formula; system; functional; remark; result
a-SiO₂ (4.1 OH/nm²); "O atom (bonded to H, and to Si of the surface; donating an H bond to O) of intact adsorbed OH, coverage 0.69 per nm²"; r2SCAN ΔSCF on r2SCAN+rVV10 geometries; "its lab check passed, but had no case like this; one small patch, and a learned potential made the glass; the surface is metastable, as it has a lower form; a bond of the surface opens"; "EB(O 1s) (adsorbate-free surface E_vac = 0, calibrated to one experimental line) 537.80 eV; O 1s binding energy shift relative to the substrate peak -0.41 eV; initial-state component of the O 1s binding energy shift with respect to the substrate line -1.04 eV; final-state term of ΔEB(O 1s) relative to the substrate peak 0.63 eV"
OH-terminated m-HfO₂(1̄11) (terminal OH: 2.3 nm⁻², bridging OH: 2.3 nm⁻²); "surface O atom (bonded to H and Hf, and to Al of the adsorbate; donating an H bond to O; level with the adsorbate-free surface's top heavy atom) beside intact adsorbed Al(NMe2)3, coverage 0.76 per nm²"; PBEsol ΔSCF on r2SCAN+rVV10 geometries; its lab check passed, but had no case like this; "EB(O 1s) (adsorbate-free surface E_vac = 0, calibrated to one experimental line) 537.01 eV; O 1s binding energy shift relative to the substrate peak 1.67 eV"
fluorinated ZnO(101̄0) (wurtzite) with F at 11.9 per nm²; "surface O atom (bonded to 4 Zn; 1.7 Å below the adsorbate-free surface's top heavy atom) beside reacted XeF2 (split into FXe (on O) and F (on Zn)), coverage 0.75 per nm²"; PBEsol ΔSCF on r2SCAN+rVV10 geometries; "its lab check passed, but had no case like this; the surface is metastable, as it has a lower form; other products may be lower"; "EB(O 1s) (adsorbate-free surface E_vac = 0, calibrated to one experimental line) 537.11 eV; O 1s binding energy shift relative to the substrate peak -0.08 eV"
hydroxyl-terminated α-Al₂O₃(0001) at a bridging OH coverage of 15.3 nm⁻²; "surface O atom (bonded to H and Al, and to Al of the adsorbate; 0.2 Å above the adsorbate-free surface's top heavy atom) beside the adsorbed product of the step O-AlMeCl* + O3 → O-AlCl(CH2-OOOH)* (earlier: AlMe2Cl monomer binds at O-H and loses Me as CH4), coverage 0.73 per nm²"; PBEsol ΔSCF on r2SCAN+rVV10 geometries; "its lab check passed, but had no case like this; the product may have lower forms"; "EB(O 1s) (adsorbate-free surface E_vac = 0, calibrated to one experimental line) 536.65 eV; O 1s binding energy shift relative to the substrate peak 2.31 eV"